First-principles data

Q: What does BEEF-vdW give for Y2Pt4PbGa (P-3m1)?
A: The computed electronic band gap is 0.00 eV.